Computed values

Q: What does r2SCAN give for Ag6InGa (P4/mmm)?
A: The calculated band gap is 0.00 eV.

Q: What does r2SCAN give for trigonal MoPd2Au2 (P-3m1)?
A: The calculated band gap is 0.00 eV.

Q: What does HSE06 give for K2MgO2 (Ibam)?
A: The calculated band gap is 4.25 eV.

Q: What does r2SCAN give for monoclinic Ca3Zn2Ge2 (C2/m)?
A: The calculated band gap is 0.00 eV.